Computed values

We ran HSE06 ΔSCF on an O atom (bonded to 1 H at 0.97 Å and 1 In at 2.09 Å with an angle of 106°; bonded to the added H; 2.6 Å into the amorphous InGa3Zn2O8 from the interface) at a Ga vacancy with added 3 H (charge 0; 2.5 Å into the amorphous InGa3Zn2O8 from the interface) in a stack of HfO2 on InGa3Zn2O8 (both amorphous) (remark: atoms' shifts narrowly missed their lab check; one small model of the interface) and found that its O 1s binding energy shift relative to the average inside the defect-free amorphous InGa3Zn2O8 is 0.29 eV. We ran r2SCAN + Kubo-Greenwood on PBEsol geometries on amorphous Ti36Si24O40 (a-Ti36Si24O40) (melt-quenched, atoms at rest) (remark: this method missed its lab check on glasses; the true value may be far higher, owing to localization; glasses richer in Si come out far too low; its elements have begun to separate, so it may depend on the cell's size; a learned potential made the glass) and found that its zero-temperature resistivity is 386 μΩ cm. We ran rev-vdW-DF2//r2SCAN+rVV10 on the ligand transfer F* + Ga(CH3)3 → CH3* + GaF(CH3)2, which hands CH3 to a top In atom (originally bonded to 6 F) on InF3(01-12) (1.17 nm² cell) (remark: not checked against measurements; a ligand has nearly transferred in the adsorbed state) and found that its ΔE_ads before reaction (negative if bound) is -1.27 eV. We ran r2SCAN+rVV10 on a Cu atom occupying a Pb lattice site in clausthalite (PbSe) and found that its Cu–Se nearest-neighbour bond length for charge -1 is 2.38 Å and its off-center displacement of Cu (charge state -1) is 1.43 Å. We ran RPBE//rev-vdW-DF2 on H transfer to the surface (SiH3Cl* → SiH2Cl* + H*) on the Si-terminated TaSi2(10-12) slab with a preadsorbed Cl layer of 9.2 atoms nm⁻² (1.53 nm² cell) (remark: the surface itself rearranges; the layer rearranges into a lower form than its reference; the layer has a lower arrangement that the search missed; the barrier may be too high, as the path starts above the reactants' lowest state; counts from the reactant's rearranged layer; the top may be too high, as its layer is in a higher form than the reactant's; may include a further rebuilding of the surface; the layer is metastable; the reactant is unbound in this method, so this means little) and found that its barrier height from the adsorbed reactant to the transition state is 2.53 eV. We ran DFT (r2SCAN) on oxygen trapped by the vanadium vacancy in VC (Fm-3m, cubic) (O next to 5 V, host C displaced off the lattice sites) (remark: not checked against measurements; run without spin, though r2SCAN would give the crystal moments; the lone vacancy reconstructs, with host C displaced off the lattice sites) and found that its binding energy Eb between the vacancy and the O interstitial (zero-point vibrations omitted, positive if binding is favourable) is 3.68 eV and its Eb of interstitial O to the vacancy (with ZPE, Eb > 0 for attraction) is 3.67 eV. We ran PBEsol on rescaled r2SCAN geometries on an isolated [2-1-10] wire in vacuum, 1.86 nm in diameter, of WC (P-6m2, hexagonal) (76 atoms per repeat, as W38C38) and found that its g(EF), electronic density of states per atom at the Fermi level is 0.403 states/(eV atom). We ran hybrid DFT (HSE06) on a V_N carrying 2 extra F atoms near the Si3N4 interface with the polar faces of Al0.25Ga0.75N (1.4 Å into the Al0.25Ga0.75N from interface 1, the metal face, (0001), of Al0.25Ga0.75N against Si3N4) (remark: one site in one model; shallow levels aren't counted) and found that its preferred charge state in the p-type limit (Fermi level at the Al0.25Ga0.75N VBM) is 1 e and its stable charge state for the Fermi level at the Al0.25Ga0.75N conduction band minimum is -1 e. When [Cu(H2O)4]⁺(aq) + C9H6NO⁻(aq) ⇌ [Cu(C9H6NO)(H2O)](aq) + 3 H2O (ligand, in any protonation state: 8-hydroxyquinolinate) is calculated with DLPNO-CCSD(T)/CBS//B3LYP-D4 plus ωB97M-V/SMD solvation with no outer waters (remark: the same calculation in ωB97M-V/SMD missed its lab check; the method's mean absolute error on like measurements is 9.5 log units), the log10 of the stability constant at 25 °C is 17.5. When a pair made of a Na atom occupying a Mg lattice site and a Na atom occupying a Mg lattice site in MgO (charge -1, spin 1/2, about C2v symmetry, nucleus: Mg with 6 O at 2.03 to 2.12 Å, 2.05 Å from the atom with the most spin, mean of 2 alike) is calculated with hybrid DFT (HSE06) (remark: HSE06, which gave the structure, may spread the hole too far), the e²qQ/h for ²⁵Mg is -2.64 MHz, the electric field gradient asymmetry parameter is 0.71, the Voronoi spin population of the atom is -0.003 electrons, the atomic s spin population ρs (PAW sphere) is -0.002 electrons, the p-projected spin magnetization within the atom's PAW sphere is -0.001 electrons and the Nd↑ − Nd↓ in the atom's PAW sphere is 0.001 electrons. When a lattice S atom given an initial recoil energy in MoS2 (2H polytype, bonded to 3 Mo, 150-atom cell at 0 K, at r2SCAN+rVV10's lattice, kicked along [-1 0.24 0.76 0.03], 38° from pointing at a bonded neighbour, on a line that passes 0.9 Å from the S atom 3.0 Å ahead, one trajectory after a recoil of 18.8 eV) is calculated with r2SCAN molecular dynamics, the recoil atom kinetic energy after 4.27 fs is 17.34 eV, the recoil atom kinetic energy after 5.37 fs is 16.43 eV, the recoil atom kinetic energy after 7.67 fs is 13.99 eV, the recoil atom kinetic energy after 11.56 fs is 10.02 eV, the recoil atom kinetic energy after 17.62 fs is 8.53 eV and the recoil atom kinetic energy after 27.36 fs is 7.23 eV. When a free-standing 0.52 nm thick (100) film of Ni (Fm-3m) (3 atomic layers, 300 K, current along [011]) is calculated with r2SCAN on rescaled PBEsol geometries (remark: not checked against measurements), the Sharvin conductance per width GSh/W at a Fermi-level offset of -0.2 eV is 12.5 G₀/nm, the Sharvin conductance per width GSh/W at a Fermi-level offset of -0.1 eV is 12.4 G₀/nm, the Sharvin conductance per width GSh/W at a Fermi-level offset of +0.1 eV is 11.3 G₀/nm and the Sharvin conductance per width GSh/W at a Fermi-level offset of +0.2 eV is 11.1 G₀/nm.